* Ba5Al6 [P-6m2], K-on-Ba substitution (KBa) (5-fold site), 1 out of 15: r2SCAN+D3(BJ) substitution energy 0.96 eV
* LiAlTe2 [I-42d], Zn-on-Al substitution (ZnAl), 1 out of 10: mBEEF (remark: doubtful: it includes the strain energy of another functional's geometry) substitution energy 1.68 eV
* BeAl2SiN4 [I-42m], Hg-on-Al substitution (HgAl), 1 out of 16: GGA-PBEsol substitution energy 7.31 eV
* NbNi3Se4 [P-43m], Pt-on-Ni substitution (PtNi), 1 out of 12: GGA-PBEsol substitution energy 0.22 eV
* delta-AuSn, Pd-on-Au substitution (PdAu), 1 out of 16: SG4 (remark: doubtful: it includes the strain energy of another functional's geometry) substitution energy -0.73 eV
* Hf3N2O3 [Cmc21], C substituting for N (3-fold site), 1 in 8: LDA (remark: doubtful: it includes the strain energy of another functional's geometry) substitution energy 5.75 eV
* AgTeO3 [P21/m], Br-on-Te substitution (BrTe) (6-fold site), 1 out of 8: SevenNet-0 (machine-learned potential) substitution energy 5.38 eV
* A15 V3Ge [Pm-3n], Sb substituting for Ge, 1 in 8: BEEF-vdW substitution energy 0.55 eV
* Sr5Bi2O2 [P4/mmm], Na-on-Sr substitution (NaSr) (14-fold site), 1 out of 20: optB88-vdW (remark: doubtful: it includes the strain energy of another functional's geometry) substitution energy 1.94 eV
* tungstenite (WS2) [P63/mmc], Ru-on-W substitution (RuW), 1 out of 8: MACE-MPA-0+D3(BJ) (machine-learned potential) substitution energy 1.58 eV
* LiNbO3-type ZnTiO3 [R3c], Mo-on-Zn substitution (MoZn), 1 out of 8: r²SCAN substitution energy 1.09 eV
* Au2In3Sb [P-4m2], Cu substituting for Au, 1 in 8: SevenNet-l3i5 (machine-learned potential) substitution energy 0.47 eV
* Mo3Al8 [C2/m], Au substituting for Al (site 4 of 4), 1 in 24: TM (remark: doubtful: it includes the strain energy of another functional's geometry) substitution energy 1.59 eV
* SrPdF6 [R-3], O-on-F substitution (OF), 1 out of 24: HSE (remark: doubtful: it includes the strain energy of another functional's geometry) substitution energy 3.09 eV
* WC-type TaN, Ba-on-Ta substitution (BaTa), 1 out of 18: AM05 (remark: doubtful: it includes the strain energy of another functional's geometry) substitution energy 7.86 eV
* Ag2HgGeSe2Te2 [C2], Cd-on-Hg substitution (CdHg), 1 out of 4: rMS-RPBEl (remark: doubtful: it includes the strain energy of another functional's geometry) substitution energy -0.57 eV
* LaYBi2 [R-3m], P-on-Bi substitution (PBi), 1 out of 14: LDA (remark: doubtful: it includes the strain energy of another functional's geometry) substitution energy -0.71 eV
* ZnAl3 [C2/m], In-on-Zn substitution (InZn), 1 out of 9: rMS-RPBEl (remark: doubtful: it includes the strain energy of another functional's geometry) substitution energy 0.45 eV
* gamma2-Mn5Al8, Ru-on-Al substitution (RuAl) (next to 8 Al and 3 Mn), 1 out of 16: GGA-PBEsol (remark: doubtful) substitution energy -0.44 eV
* CsMg4Bi3 [P4/mmm], In substituting for Mg, 1 in 16: PET-MAD-S 1.6 (machine-learned potential) substitution energy 0.88 eV
* SrMg2Cu2Sn2 [R-3m], In-on-Mg substitution (InMg), 1 out of 8: GGA-PBEsol substitution energy 0.56 eV
* TiCu9In2 [R-3m], Pb-on-In substitution (PbIn), 1 out of 8: PET-MAD-S 1.6 (machine-learned potential) substitution energy 0.79 eV
* La2Rh3ZnSi4 [P-4m2], Au-on-Rh substitution (AuRh) (5-fold site), 1 out of 12: HSE substitution energy 0.90 eV
* α′-Ag3In, vanadium-on-Ag substitution, 1 out of 24: MACE-MPA-0 (machine-learned potential) substitution energy 1.17 eV
* α-PbO2-type SnO2 [Pbcn], Li substituting for Sn, 1 in 16: GGA-PBEsol substitution energy 6.27 eV
* Ca2IrAgC [P4/mmm], Pt-on-Ag substitution (PtAg), 1 out of 6: r²SCAN substitution energy -0.68 eV
* α-Ta, substitutional Mg dopant (MgTa), 1 out of 32: r²SCAN substitution energy 1.19 eV
* Sr2PdAg [P4/mmm], Mg-on-Sr substitution (MgSr), 1 out of 16: MACE-MPA-0 (machine-learned potential) substitution energy 0.39 eV
* SrAgTeF [P4/nmm], Sb-on-Te substitution (SbTe), 1 out of 8: r2SCAN+D3(BJ)-ATM (remark: doubtful: it includes the strain energy of another functional's geometry) substitution energy 1.46 eV
* AlB2-type YB2 [P6/mmm], Lu substituting for Y, 1 in 8: HSE (remark: doubtful: it includes the strain energy of another functional's geometry) substitution energy -0.19 eV
* MgPt5P [P4/mmm], Pb-on-Mg substitution (PbMg), 1 out of 4: LDA (remark: doubtful: it includes the strain energy of another functional's geometry) substitution energy 2.30 eV
* pyrite-type PdSe2, Sb-on-Pd substitution (SbPd), 1 out of 8: GGA-PBEsol substitution energy 1.22 eV